Computed values

Compound, Symmetry, Functional, Result
Mn2MgNa3O6, "P1, No. 1", r²SCAN+U, nearest neighbours (Mn–O) 1.89 Å; nearest neighbours (Mg–O) 2.05 Å; nearest neighbours (Na–O) 2.27 Å
Al3CuHf2, "R-3m, No. 166", DFT-r2SCAN, nearest neighbours (Cu–Al) 2.56 Å; nearest neighbours (Hf–Al) 3.00 Å
FeTi4, "I4/m, No. 87", DFT-r2SCAN, nearest neighbours (Ti–Fe) 2.56 Å
orthorhombic CoLa2O4, "Cmce, No. 64", r²SCAN+U, nearest neighbours (Co–O) 1.98 Å; nearest neighbours (La–O) 2.32 Å
Ru4Zr3P4, "Immm, No. 71", DFT-r2SCAN, nearest neighbours (Ru–P) 2.29 Å; nearest neighbours (Zr–P) 2.76 Å
Bi2CeK3Se6, "C2/m, No. 12", r²SCAN+rVV10, nearest neighbours (Bi–Se) 2.96 Å; nearest neighbours (Ce–Se) 2.99 Å; nearest neighbours (K–Se) 3.27 Å
ZnAg3Sr2Ge4, "P-4m2, No. 115", DFT-r2SCAN, nearest neighbours (Ag–Ge) 2.58 Å; nearest neighbours (Zn–Ge) 2.63 Å; nearest neighbours (Sr–Ge) 3.35 Å
Mg2NbRh3, P4/mmm, DFT-r2SCAN, nearest neighbours (Mg–Rh) 2.66 Å; nearest neighbours (Nb–Rh) 2.67 Å
Ag2RhMg6, "P-3m1, No. 164", DFT-r2SCAN, nearest neighbours (Mg–Rh) 2.62 Å; nearest neighbours (Mg–Ag) 2.77 Å
Fr2PS5, "P-1, No. 2", r²SCAN+rVV10, nearest neighbours (P–S) 2.00 Å; nearest neighbours (S–S) 2.01 Å; nearest neighbours (Fr–S) 3.56 Å
ScNpCl6, C2/m, r²SCAN+rVV10, nearest neighbours (Sc–Cl) 2.49 Å; nearest neighbours (Np–Cl) 2.72 Å
Zn2Pt2Y, "I4/mmm, No. 139", DFT-r2SCAN, nearest neighbours (Pt–Zn) 2.59 Å; nearest neighbours (Y–Pt) 3.02 Å
Y5Pd4Zn, P4/mmm, DFT-r2SCAN, nearest neighbours (Y–Pd) 3.01 Å; nearest neighbours (Y–Zn) 3.07 Å
VCa2SrF8, "P2/m, No. 10", r²SCAN+U, nearest neighbours (V–F) 2.12 Å; nearest neighbours (Ca–F) 2.28 Å; nearest neighbours (Sr–F) 2.40 Å
CrTeSe, "P3m1, No. 156", r²SCAN+rVV10, nearest neighbours (Cr–Se) 2.47 Å; nearest neighbours (Cr–Te) 2.74 Å
Mg6Sc2Y, "P6/mmm, No. 191", DFT-r2SCAN, nearest neighbours (Mg–Mg) 2.87 Å; nearest neighbours (Sc–Sc) 3.22 Å; nearest neighbours (Y–Y) 3.22 Å
MgSc3O, "Pm-3m, No. 221", DFT-r2SCAN, nearest neighbours (Sc–O) 2.24 Å; nearest neighbours (Sc–Mg) 3.17 Å
CuNaKBr3, "P21/m, No. 11", r²SCAN+rVV10, nearest neighbours (Cu–Br) 2.45 Å; nearest neighbours (Na–Br) 2.87 Å; nearest neighbours (K–Br) 3.18 Å
BaMg2Zn4Al, R-3m, DFT-r2SCAN, nearest neighbours (Zn–Al) 2.64 Å; nearest neighbours (Mg–Zn) 2.70 Å; nearest neighbours (Ba–Zn) 3.49 Å
Ga3Ni2Ca, "P6/mmm, No. 191", DFT-r2SCAN, nearest neighbours (Ni–Ga) 2.47 Å; nearest neighbours (Ca–Ni) 3.06 Å
C7H13IO5, "C2, No. 5", r²SCAN+rVV10, nearest neighbours (H–O) 0.97 Å; nearest neighbours (C–H) 1.08 Å; nearest neighbours (C–C) 1.33 Å; nearest neighbours (C–O) 1.41 Å; nearest neighbours (C–I) 2.12 Å
Bi2ZnRb4, "R-3m, No. 166", r²SCAN+rVV10, nearest neighbours (Zn–Bi) 2.54 Å; nearest neighbours (Rb–Bi) 3.69 Å; nearest neighbours (Rb–Zn) 3.82 Å
LaCu2O4, C2/c, DFT-r2SCAN, nearest neighbours (Cu–O) 1.85 Å; nearest neighbours (La–O) 2.50 Å
BiIn5La6, "Immm, No. 71", DFT-r2SCAN, nearest neighbours (La–In) 3.36 Å; nearest neighbours (La–Bi) 3.43 Å
LaClF2, "Cmcm, No. 63", DFT-r2SCAN, nearest neighbours (La–F) 2.44 Å; nearest neighbours (La–Cl) 2.92 Å
UCaTlBr6, "P-31c, No. 163", r²SCAN+U, nearest neighbours (Ca–Br) 2.90 Å; nearest neighbours (U–Br) 2.93 Å; nearest neighbours (Tl–Br) 3.34 Å
ThBaRb2O4, "P2/m, No. 10", DFT-r2SCAN, nearest neighbours (Th–O) 2.27 Å; nearest neighbours (Ba–O) 2.66 Å; nearest neighbours (Rb–O) 2.90 Å
PuZnKO5, "C2/c, No. 15", DFT-r2SCAN, nearest neighbours (Pu–O) 1.95 Å; nearest neighbours (Zn–O) 1.95 Å; nearest neighbours (K–O) 2.58 Å
In2PtPd3Y2, "P3m1, No. 156", DFT-r2SCAN, nearest neighbours (Pd–In) 2.74 Å; nearest neighbours (Pt–In) 2.75 Å; nearest neighbours (Y–Pd) 2.99 Å; nearest neighbours (Y–Pt) 2.99 Å
RhLiCs2H6, "P-3m1, No. 164", DFT-r2SCAN, nearest neighbours (Rh–H) 1.67 Å; nearest neighbours (Li–H) 2.02 Å; nearest neighbours (Cs–H) 3.18 Å
Rb3(O2)F2, Immm, DFT-r2SCAN, nearest neighbours (O–O) 1.33 Å; nearest neighbours (Rb–F) 2.78 Å; nearest neighbours (Rb–O) 2.81 Å
SrRhAsF, P4/nmm, DFT-r2SCAN, nearest neighbours (Rh–As) 2.45 Å; nearest neighbours (Sr–F) 2.49 Å